Within DFT-r2SCAN, Mo-vacancy-assisted migration of Mo-site Sn in bcc Mo (path: the lowest for long-range travel) (remark: the same calculation in PBEsol missed its lab check) is found to have a ΔP_min, lowest principal value of the transition-state elastic dipole tensor less the orientational average of the ground-state one (P > 0 for expansion) of -2.9 eV, a middle principal value of the elastic dipole difference between the transition state and the orientational average of the ground state, positive for expansion of 1.0 eV and a highest principal value of the activation elastic dipole tensor (saddle point minus orientation-averaged ground state, positive for expansion) of 4.3 eV.
One HCl molecule in amorphous SiO2 of low density (at one cell's bottleneck, in a ring of 9 Si and 9 O atoms, centred 2.44 Å from the nearest atom of the undisturbed glass, closest contact H to O 1.67 Å) was studied in transition-state theory on r²SCAN+rVV10 (remark: not checked against measurements; the glass is a bond-switching model; may hold only below about 10^5 Pa; the top is approximate, as no saddle converged; uncertain by an order of magnitude or more; a real film may be far more permeable), where its log10 of that cell's dilute-gas permeability in mol/(m s Pa) at 25 °C equals -14.7.